First-principles data

1. benavidesite (MnPb4S14Sb6): hybrid DFT (HSE06) calculated Eg 1.79 eV
2. At4MgRb2 (I4/mmm, no. 139): r2SCAN shifted to the HSE06 gap+SOC calculated optical absorption onset relative to Eg 0.19 eV, direct absorption onset at α = 10 μm⁻¹ 3.63 eV, direct-transition absorption coefficient α(589 nm) 0.00 per μm, ideal solar cell efficiency for a 0.5 μm thick absorber with direct absorption only 17.1 %
3. IrSi3Y2 (Fmmm, no. 69): DFT (r2SCAN) atomic volume 19.4 Å³/atom
4. FeRh2Ta (P4/mmm, no. 123): DFT (r2SCAN) mean Ta Bader volume 12.7 Å3, mean Fe Bader volume 11.2 Å3, mean Rh Bader volume 16.5 Å3
5. Tm5(BO3)2F9 (C2/c): DFT (r2SCAN) 2p orbital population per F atom (occupied states) 5.6, centroid of the occupied F 2p PDOS (E_VBM = 0) -3.08 eV
6. CuRuZr4 (Cmmm, no. 65): DFT (r2SCAN) width of the energy range where the principal components of Re ε differ in sign 0.00 eV, average interband ε₂ between 800 and 2500 nm 49
7. C4GaNb6 (Cmcm, no. 63): DFT (r2SCAN) Bader partial charge averaged over Nb sites 1.42 e, Bader partial charge averaged over Ga sites -1.09 e, Bader partial charge averaged over C sites -1.85 e
8. KMgTe3Y (Cmcm, no. 63): r2SCAN+rVV10 atomic volume 33.9 Å³/atom
9. As4MgPd6 (P-6m2, no. 187): DFT (r2SCAN) rigidity modulus 15.2 GPa, Young modulus 43.9 GPa, Poisson coefficient 0.45, ρ 8.78 g cm⁻³, bulk modulus 135 GPa, elastic anisotropy index Aᵁ 2.3
10. CuZn6Zr2 (P-3m1, no. 164): DFT (r2SCAN) rigidity modulus 30.5 GPa, Young modulus 83.9 GPa, Poisson coefficient 0.38, ρ 7.53 g cm⁻³, bulk modulus 112 GPa, elastic anisotropy index Aᵁ 3.9
11. Pd3Sr3Zn (Cmcm, no. 63): DFT (r2SCAN) interband part of Im ε(ω) at a photon energy of 0.5 eV 57, interband part of Im ε(ω) at a photon energy of 0.75 eV 50, interband part of Im ε(ω) at a photon energy of 1 eV 32, interband part of Im ε(ω) at a photon energy of 1.25 eV 19, interband part of Im ε(ω) at a photon energy of 1.5 eV 13, interband part of Im ε(ω) at a photon energy of 2 eV 9.8
12. CaNiSbO(PO4)2 (Pnma): r2SCAN+U m*_DOS (electrons) 3.6 mₑ, effective density of states at the conduction band edge at 300 K 1.7e+20 cm⁻³, gap to the next-higher conduction band in the same spin channel 0.13 eV, hole effective mass mp* 1.5 mₑ, density of states effective mass of holes 7.9 mₑ, effective density of states at the valence band edge at 300 K 5.6e+20 cm⁻³